crystal, case, method, remark, result
amorphous InGaZnO4 (a-InGaZnO4), "O atom (bonded to 2 In and 2 Zn; 3.91 Å from the defect) at interstitial H (charge +1; as a hydroxyl; nearest metals In at 2.4 Å, In at 2.7 Å, Zn at 2.8 Å, Ga at 2.8 Å and In at 2.9 Å)", DFT (r2SCAN), such values missed their lab check; a learned potential made the glass, nuclear quadrupole coupling constant C_Q of ¹⁷O 1.47 MHz; EFG asymmetry parameter η 0.24
amorphous Ga2O3 (a-Ga2O3), "O atom (bonded to 3 Ga; 2.81 Å from the defect) (the higher in coupling of 2 such) at interstitial H (charge -1; as H on metal; nearest metals Ga at 1.6 Å, Ga at 2.2 Å, Ga at 2.5 Å, Ga at 2.6 Å and Ga at 3.2 Å)", HSE06 on r2SCAN geometries, such values missed their lab check; a learned potential made the glass; usually not the lowest form at this charge; includes a lasting rearrangement of the glass, nuclear quadrupole coupling constant C_Q of ¹⁷O 6.28 MHz
amorphous 3:1:2 indium-gallium-zinc oxide, "O atom (bonded to 1 In, 1 Ga and 1 Zn; to 2 In, 1 Ga and 1 Zn without the defect; 2.85 Å from the defect) at an O vacancy (charge 0; the missing O was bonded to 1 In, 2 Ga and 1 Zn; nearest metals In at 1.7 Å, Ga at 2.0 Å, Zn at 2.1 Å, Ga at 2.2 Å and In at 3.7 Å)", DFT (r2SCAN), "such values missed their lab check; a learned potential made the glass; it may ionize in a larger cell; the sign means little, as η is near 1", nuclear quadrupole coupling constant C_Q of ¹⁷O 4.59 MHz; EFG asymmetry parameter η 0.95
amorphous 5:1:3 indium-gallium-zinc oxide, "O atom (bonded to 1 In, 1 Ga and 1 Zn; 2.71 Å from the defect) at interstitial H (charge -1; as H on metal; nearest metals Zn at 1.7 Å, In at 1.8 Å, Zn at 2.6 Å, Zn at 3.1 Å and Ga at 3.2 Å)", DFT (r2SCAN), such values missed their lab check; a learned potential made the glass; usually not the lowest form at this charge, nuclear quadrupole coupling constant C_Q of ¹⁷O 3.66 MHz; EFG asymmetry parameter η 0.86
amorphous In-Ga-Zn oxide (In:Ga:Zn = 4:2:3), "O atom (bonded to 1 In, 1 Ga and 1 Zn; to 2 In, 1 Ga and 1 Zn without the defect; 3.17 Å from the defect) at an O vacancy (charge +2; the missing O was bonded to 2 In and 1 Zn; nearest metals Zn at 2.0 Å, In at 2.4 Å, In at 2.6 Å, In at 3.1 Å and Zn at 3.1 Å)", LAK on r2SCAN geometries, such values missed their lab check; a learned potential made the glass, nuclear quadrupole coupling constant C_Q of ¹⁷O 1.25 MHz
amorphous 2:1:1 indium-gallium-zinc oxide, "O atom (bonded to 2 In and 1 Ga; 2.64 Å from the defect) at an O vacancy holding one H (charge +1; as H on metal; the missing O was bonded to 2 Ga and 1 Zn; nearest metals Ga at 1.9 Å, Zn at 1.9 Å, Ga at 2.4 Å, Ga at 2.4 Å and Ga at 3.4 Å)", HSE06 on r2SCAN geometries, such values missed their lab check; a learned potential made the glass, nuclear quadrupole coupling constant C_Q of ¹⁷O 3.20 MHz
amorphous 1:3:2 indium-gallium-zinc oxide, "O atom (bonded to 1 Ga and 2 Zn; 2.65 Å from the defect) at an O vacancy holding one H (charge -1; as H on metal; the missing O was bonded to 1 In and 3 Ga; nearest metals Ga at 1.8 Å, Ga at 2.2 Å, In at 2.2 Å, Ga at 2.4 Å and Ga at 3.0 Å)", DFT (r2SCAN), "such values missed their lab check; a learned potential made the glass; metals trap two of the electrons, and in HSE06 such forms are almost never as stable as charge +1; includes a lasting rearrangement of the glass", nuclear quadrupole coupling constant C_Q of ¹⁷O -3.06 MHz; EFG asymmetry parameter η 0.85